We ran r²SCAN on Ga2 Hf1 Hg1 [P4/mmm] and found that its heat of formation is -0.23 eV/atom. We ran RPA@r2SCAN on Mn5 Ni1 [Amm2] and found that its heat of formation is 0.03 eV/atom. When Mg1 Mn8 Ta3 [P3m1] is calculated with GAM (remark: doubtful: it includes the strain energy of another functional's geometry), the heat of formation is 0.22 eV/atom. We ran GGA-PBEsol on RhCo5Ni4 [P3m1] and found that its heat of formation is 0.04 eV/atom.